First-principles data

[r²SCAN] Nb3CuAu2Zn6 in #65: min. optical phonon freq. at Γ (imag. as negative) = 50.65 cm⁻¹
[LDA] LiLuNiSn in F-43m, -1% biaxial strain in the (001) plane: min. optical phonon freq. at Γ (imag. as negative) = 151.1 cm⁻¹
[HSE] TiIrRhPt in #47, +1.5% strain applied along the [100] axis: min. optical phonon freq. at Γ (imag. as negative) = 126.0 cm⁻¹
[r²SCAN] CaAlGa3O7 in #1, -1% strain applied along the [010] axis: min. optical phonon freq. at Γ (imag. as negative) = 88.22 cm⁻¹
[HSE06+D3(BJ)] 3R-TaS2, -2% strain applied along the [0001] axis: min. optical phonon freq. at Γ (imag. as negative) = 251.2 cm⁻¹
[HSE06+D3(BJ)] Ca2PbBr6 in #12, (001) in-plane biaxial strain of +2.4%: min. optical phonon freq. at Γ (imag. as negative) = 11.30 cm⁻¹
[r²SCAN+D3(BJ)] C2ClNO in #2, 6 GPa: min. optical phonon freq. at Γ (imag. as negative) = 109.3 cm⁻¹
[MACE-MPA-0 (machine-learned potential)] V2SiO5 in #141, -4.5% strain applied along the [001] axis: min. optical phonon freq. at Γ (imag. as negative) = 102.3 cm⁻¹
[HSE] Heusler MnCo2Ge, [111] axis strained by +1.6%, remaining dimensions unchanged: min. optical phonon freq. at Γ (imag. as negative) = 194.7 cm⁻¹
[r²SCAN] ZnGeAs2 in #160 (remark: metallic, and in good metals electrons carry most of the heat; the lattice part leaves out scattering by electrons, so may be too high): min. optical phonon freq. at Γ (imag. as negative) = 58.95 cm⁻¹, orientation-averaged phonon thermal conductivity at 300 K = 14.85 W/m·K, basal-plane (⊥ c) lattice thermal conductivity at T = 300 K = 16.79 W/m·K, κ_L along the c axis at 300 K = 10.98 W/m·K, directionally averaged lattice thermal conductivity at 300 K without isotope scattering = 15.29 W/m·K; vs observed: ZnGeAs2 (I-42d): thermal conductivity 0.11 W/(cm K) (300 K)
[CHGNet 0.3.0+D3(BJ) (machine-learned potential)] Sr2CoZnO2Se2 in P3m1, -1% uniaxial strain along [11-20] (remark: not the ground state): min. optical phonon freq. at Γ (imag. as negative) = 51.36 cm⁻¹
[GGA-PBEsol] Ga4NP2Sb in #25: min. optical phonon freq. at Γ (imag. as negative) = 50.60 cm⁻¹
[PET-OMat-S+D3(BJ) (machine-learned potential)] In3AlP2Sb2 in #25, fixed In3AlAs2Sb2 cell: min. optical phonon freq. at Γ (imag. as negative) = 38.84 cm⁻¹
[r²SCAN] SnGe3S2Se2 in #160, 3 GPa: min. optical phonon freq. at Γ (imag. as negative) = 53.36 cm⁻¹
[GGA-PBEsol] NaTaN2 in #166, 2.5 GPa: min. optical phonon freq. at Γ (imag. as negative) = 83.58 cm⁻¹
[PET-OMat-S+D3(BJ) (machine-learned potential)] BeMg3Se2Te2 in Pmm2: min. optical phonon freq. at Γ (imag. as negative) = 32.53 cm⁻¹